Hf4Nb3WC6 [P1] was studied in r2SCAN meta-GGA, where its mean bond length at the Nb site for 4-fold coordination equals 2.186 angstrom.